Computed values

thermal ALD of Co on Co(0001) from CoCl2, then SiH(CH3)3, doses: 10 Pa for 2 s then 100 Pa for 10 s, with 5 s purges by a mean-field microkinetic model on rev-vdW-DF2 (worse than guessing on published processes) (remark: this model missed its lab check; growth may be false or begin too cold, as the functionals may put it too far downhill; saturation is unsure, as dense layers rebuild the surface; no growth of Co, with solid C favoured) => net Co growth per cycle (300 °C) 0.00 atoms/nm², net Co growth per cycle (400 °C) 0.00 atoms/nm²